dissociation of adsorbed HCOOH into adsorbed COOH and H on Ir(211) at an EtCp precoverage of 1.6 nm⁻², lateral cell area: 1.82 nm² by harmonic transition-state theory on RPBE//rev-vdW-DF2 → base-10 logarithm of the forward reaction rate constant in s⁻¹ at 200 °C 9.8, base-10 logarithm of the forward reaction rate constant in s⁻¹ at 300 °C 10.3, base-10 logarithm of the forward reaction rate constant in s⁻¹ at 400 °C 10.7, log10 of the site-normalized backward rate constant in s⁻¹ at unit coverages, 300 °C 0.7